Relaxed structures from a DFT study of cleavage through a sheet of interstitial H in the (111) plane of Cu (Fm-3m); 2.01 H per nm² or 1 per 9 primitive cells of the plane, neutral cell, cut between atomic planes 2.06 Å apart

They can include metastable forms, forms that only their symmetry keeps from distorting, and reference structures, such as a clean host or a free molecule. Many lattices were held, and may come from another functional. Learned potentials proposed many of the starting structures, and made any amorphous part.

A slab (63 Cu and 1 H atoms), relaxed in r2SCAN with the first 9 atoms held:
64
Lattice="7.5801 0 0 3.7901 6.5646 0 0 0 24.9" pbc="T T F"
Cu 1.264 0.73 12.439
Cu 3.791 0.73 12.439
Cu 6.318 0.73 12.439
Cu 2.528 2.918 12.439
Cu 5.054 2.918 12.439
Cu 7.581 2.918 12.439
Cu 3.791 5.106 12.439
Cu 6.318 5.106 12.439
Cu 8.845 5.106 12.439
Cu 1.265 0.73 6.288
Cu 3.791 0.73 6.288
Cu 6.318 0.731 6.286
Cu 2.528 2.918 6.284
Cu 5.056 2.918 6.286
Cu 7.58 2.918 6.286
Cu 3.791 5.106 6.284
Cu 6.318 5.107 6.288
Cu 8.844 5.106 6.284
Cu 2.528 1.461 8.33
Cu 5.054 1.459 8.331
Cu 7.582 1.459 8.331
Cu 3.791 3.648 8.33
Cu 6.318 3.648 8.331
Cu 8.845 3.648 8.33
Cu 5.053 5.835 8.33
Cu 7.582 5.835 8.33
Cu 10.108 5.836 8.33
Cu 0.001 0.001 10.38
Cu 2.528 0.001 10.379
Cu 5.054 0.001 10.38
Cu 1.264 2.189 10.38
Cu 3.791 2.189 10.38
Cu 6.318 2.189 10.378
Cu 2.528 4.377 10.386
Cu 5.055 4.377 10.38
Cu 7.581 4.377 10.38
Cu 2.528 1.459 14.501
Cu 5.052 1.458 14.507
Cu 7.584 1.458 14.507
Cu 3.796 3.645 14.492
Cu 8.839 3.645 14.492
Cu 6.318 3.651 14.507
Cu 5.055 5.836 14.501
Cu 7.581 5.836 14.501
Cu 10.108 5.842 14.492
Cu 2.528 0.001 16.549
Cu 6.318 2.189 16.547
Cu 2.528 4.377 16.506
Cu 1.272 2.198 16.56
Cu 3.783 2.198 16.56
Cu 5.043 4.379 16.56
Cu 7.593 4.379 16.56
Cu 3.787 6.554 16.56
Cu 8.848 6.554 16.56
Cu 1.266 0.729 18.584
Cu 3.789 0.729 18.584
Cu 6.318 0.747 18.593
Cu 2.528 2.922 18.633
Cu 5.069 2.91 18.593
Cu 7.567 2.91 18.593
Cu 3.788 5.105 18.633
Cu 6.318 5.108 18.584
Cu 8.848 5.105 18.633
H 2.528 4.377 19.564

A slab (63 Cu and 1 H atoms), relaxed in r2SCAN with the first 9 atoms held:
64
Lattice="7.5801 0 0 3.7901 6.5646 0 0 0 24.9" pbc="T T F"
Cu 1.264 0.73 12.439
Cu 3.791 0.73 12.439
Cu 6.317 0.73 12.439
Cu 2.527 2.918 12.439
Cu 5.054 2.918 12.439
Cu 7.581 2.918 12.439
Cu 3.791 5.106 12.439
Cu 6.317 5.106 12.439
Cu 8.844 5.106 12.439
Cu 1.264 0.73 6.289
Cu 3.79 0.73 6.289
Cu 6.317 0.729 6.293
Cu 2.527 2.918 6.289
Cu 5.054 2.918 6.29
Cu 7.58 2.918 6.29
Cu 3.79 5.106 6.293
Cu 6.317 5.105 6.29
Cu 8.845 5.106 6.293
Cu 2.527 1.459 8.336
Cu 5.054 1.459 8.333
Cu 7.581 1.459 8.333
Cu 3.791 3.647 8.333
Cu 6.317 3.647 8.335
Cu 8.844 3.647 8.333
Cu 5.055 5.835 8.333
Cu 7.58 5.835 8.333
Cu 10.107 5.835 8.337
Cu 0.001 0.001 10.381
Cu 5.053 0.001 10.381
Cu 3.792 2.189 10.385
Cu 6.317 2.188 10.383
Cu 8.843 2.189 10.385
Cu 2.527 4.376 10.381
Cu 5.053 4.377 10.383
Cu 7.581 4.377 10.383
Cu 6.317 6.564 10.385
Cu 2.527 1.459 14.495
Cu 5.057 1.456 14.493
Cu 7.578 1.456 14.493
Cu 6.317 3.647 14.5
Cu 3.79 3.651 14.493
Cu 8.845 3.651 14.493
Cu 5.05 5.834 14.493
Cu 7.584 5.834 14.493
Cu 10.107 5.835 14.522
Cu 3.792 2.189 16.531
Cu 6.317 2.184 16.546
Cu 8.843 2.189 16.531
Cu 5.05 4.379 16.546
Cu 7.584 4.379 16.546
Cu 6.317 6.563 16.531
Cu 0.017 0.009 16.563
Cu 5.038 0.009 16.563
Cu 2.527 4.358 16.563
Cu 1.262 0.729 18.629
Cu 3.792 0.729 18.629
Cu 6.317 0.73 18.585
Cu 2.527 2.919 18.629
Cu 5.065 2.924 18.575
Cu 7.57 2.924 18.575
Cu 3.791 5.106 18.585
Cu 6.317 5.094 18.575
Cu 8.844 5.106 18.585
H 2.527 1.459 19.547

A periodic cell of the crystal with a sheet of the guest (63 Cu and 1 H atoms), relaxed in r2SCAN with its height free:
64
Lattice="7.5801 0 0 3.7901 6.5646 0 -1.2634 0.7294 14.4859" pbc="T T T"
H 2.526 4.381 0.496
Cu 1.264 0.733 1.044
Cu 3.793 0.733 1.043
Cu 6.319 0.742 1.039
Cu 5.065 2.915 1.037
Cu 7.573 2.915 1.039
Cu 6.318 5.107 1.043
Cu 2.529 2.844 1.072
Cu 3.858 5.146 1.072
Cu 8.778 5.147 1.074
Cu 2.529 1.457 3.129
Cu 5.055 1.461 3.109
Cu 7.583 1.461 3.11
Cu 3.799 3.645 3.127
Cu 8.839 3.646 3.128
Cu 6.319 3.65 3.109
Cu 5.059 5.84 3.129
Cu 7.579 5.84 3.13
Cu 10.109 5.845 3.128
Cu 1.265 2.187 5.187
Cu 3.795 2.188 5.185
Cu 6.32 2.19 5.175
Cu 2.53 4.378 5.182
Cu 5.059 4.378 5.185
Cu 7.581 4.378 5.186
Cu 3.795 6.569 5.187
Cu 6.319 6.567 5.19
Cu 8.846 6.569 5.186
Cu 6.321 0.733 7.246
Cu 2.531 2.918 7.247
Cu 5.058 2.918 7.244
Cu 7.583 2.917 7.246
Cu 3.795 5.108 7.247
Cu 8.848 5.107 7.247
Cu 1.268 0.731 7.255
Cu 3.793 0.732 7.251
Cu 6.319 5.108 7.251
Cu 0.004 1.46 9.316
Cu 2.53 1.46 9.317
Cu 5.058 1.462 9.306
Cu 1.267 3.646 9.305
Cu 3.795 3.648 9.304
Cu 6.32 3.647 9.306
Cu 2.532 5.838 9.305
Cu 5.057 5.837 9.317
Cu 7.583 5.837 9.308
Cu 1.266 2.19 11.383
Cu 3.796 2.191 11.373
Cu 6.318 2.191 11.373
Cu 2.538 4.374 11.36
Cu 5.057 4.376 11.373
Cu 7.575 4.373 11.361
Cu 3.793 6.567 11.383
Cu 6.32 6.566 11.384
Cu 8.847 6.576 11.361
Cu 8.847 5.108 13.345
Cu 3.789 0.74 13.443
Cu 6.323 0.741 13.443
Cu 2.535 2.913 13.442
Cu 5.056 2.92 13.448
Cu 7.576 2.912 13.443
Cu 3.802 5.107 13.442
Cu 6.31 5.107 13.443
Cu 1.266 0.732 13.46

A periodic cell of the crystal with a sheet of the guest (63 Cu and 1 H atoms), relaxed in r2SCAN with its height free:
64
Lattice="7.5801 0 0 3.7901 6.5646 0 -1.2634 0.7294 14.4645" pbc="T T T"
Cu 1.237 0.716 1.045
Cu 3.822 0.714 1.045
Cu 6.319 0.733 1.016
Cu 5.062 2.925 1.029
Cu 7.572 2.925 1.031
Cu 2.528 2.951 1.045
Cu 3.792 5.107 1.017
Cu 6.317 5.098 1.029
Cu 8.844 5.106 1.016
Cu 2.529 1.46 3.107
Cu 5.056 1.463 3.093
Cu 7.582 1.462 3.094
Cu 3.793 3.649 3.094
Cu 6.318 3.649 3.099
Cu 8.844 3.648 3.094
Cu 5.056 5.835 3.094
Cu 7.58 5.834 3.093
Cu 10.108 5.837 3.086
Cu 1.267 2.189 5.16
Cu 3.796 2.188 5.16
Cu 6.321 2.187 5.157
Cu 2.531 4.378 5.154
Cu 5.057 4.377 5.157
Cu 7.586 4.377 5.157
Cu 3.794 6.564 5.154
Cu 6.322 6.563 5.16
Cu 8.849 6.564 5.153
Cu 1.268 0.729 7.218
Cu 3.797 0.728 7.218
Cu 6.321 0.728 7.217
Cu 2.532 2.918 7.218
Cu 5.059 2.919 7.218
Cu 7.583 2.918 7.217
Cu 3.795 5.106 7.218
Cu 6.321 5.104 7.218
Cu 8.849 5.107 7.217
Cu 0.002 1.459 9.276
Cu 2.531 1.459 9.275
Cu 5.057 1.461 9.279
Cu 1.267 3.649 9.276
Cu 3.795 3.648 9.282
Cu 6.32 3.648 9.283
Cu 2.531 5.836 9.279
Cu 5.057 5.835 9.282
Cu 7.583 5.835 9.279
Cu 1.264 2.191 11.329
Cu 3.791 2.188 11.343
Cu 6.317 2.189 11.344
Cu 2.527 4.379 11.343
Cu 7.582 4.38 11.344
Cu 3.79 6.567 11.343
Cu 6.32 6.568 11.343
Cu 8.845 6.566 11.337
Cu 5.055 4.378 11.35
Cu 1.265 0.701 13.393
Cu 3.8 0.726 13.407
Cu 6.31 0.727 13.407
Cu 2.555 2.934 13.393
Cu 5.053 2.919 13.42
Cu 7.553 2.936 13.395
Cu 3.789 5.109 13.419
Cu 6.318 5.109 13.42
Cu 8.845 5.117 13.407
H 1.263 2.191 14.449
